Computed values

Q: What does DFT (r2SCAN) give for TaCoIr₂ [P4/mmm]?
A: The states at the Fermi level per eV per atom of its element (Ta 5d) is 0.25, the states at the Fermi level per eV per atom of its element (Co 3d) is 0.64 and the states at the Fermi level per eV per atom of its element (Ir 5d) is 0.40.

Task: estimate the DFT (r2SCAN) result for V₅RhPt₄ [P4/mmm].
Answer: elastic constant (C11) 461 GPa, elastic constant (C12) 44.1 GPa, elastic constant (C13) 150 GPa, elastic constant (C33) 407 GPa, elastic constant (C44) 151 GPa and elastic constant (C66) 63.5 GPa

Task: estimate the r²SCAN+U result for RbK2Ni2F7 [I4/mmm].
Answer: mean electron mass 4.50 electron masses

Task: estimate the DFT (r2SCAN) result for SrNi₂Ir [R3m].
Answer: volume 19.8 Å³ per atom